Simulation summary

## Ca7Cd2Se3S6 (P-3m1), neutral S vacancy, S-rich
r2SCAN+rVV10 results
formation energy: 5.5 eV

## MnFe6Al (Cmmm), neutral Fe vacancy, Fe-rich chemical potentials
r2SCAN results
formation energy: 1.8 eV

## Ca2HgN2 (I4/mmm), neutral N vacancy, N-rich chemical potentials
r2SCAN+rVV10 results
formation energy: 0.3 eV

## Lu14Si14O47 (P1), neutral Si vacancy, Si-rich chemical potentials
r2SCAN results
formation energy: 2.6 eV

## LaCu3Ga2Rh2O12 (Pn-3), neutral Cu vacancy, Cu-rich chemical potentials
r2SCAN results
formation energy: 4.0 eV

## PrLuO3 perovskite, neutral Lu vacancy, Lu-rich chemical potentials
r2SCAN results
formation energy: 13.9 eV

## Pd5Pb3 (Pmmn), neutral Pd vacancy, Pd-rich chemical potentials
r2SCAN results
formation energy: 0.3 eV

## Au4Ga3Sn3 (P3m1), neutral Sn vacancy, Sn-rich chemical potentials
r2SCAN results
formation energy: 0.5 eV

## Zn2Sb6Te4Se5S2 (P-3m1), neutral Zn vacancy, Zn-rich
r2SCAN+rVV10 results
formation energy: 2.9 eV

## Sr14Ni7O27 (Immm), neutral O vacancy, O-rich chemical potentials
r2SCAN results
formation energy: 0.3 eV

## Na5Ca7Co4N12 (Pm), neutral N vacancy, N-rich
r2SCAN results
formation energy: 0.7 eV

## Ba13Au14As14 (P-3), neutral Ba vacancy, Ba-rich chemical potentials
r2SCAN results
formation energy: 4.2 eV

## Ba3PbSe4 (Pm-3m), neutral Se vacancy, Se-rich
r2SCAN+rVV10 results
formation energy: 3.8 eV

## TiCdAl2As4 (I-4), neutral Cd vacancy, Cd-rich chemical potentials
r2SCAN results
formation energy: 3.2 eV

## Hf3Pt2CuIn2Sb (I-4m2), neutral Cu vacancy, Cu-rich
r2SCAN results
formation energy: 2.5 eV

## Y2Al2C3 (R-3m), neutral Al vacancy, Al-rich chemical potentials
r2SCAN results
formation energy: 2.0 eV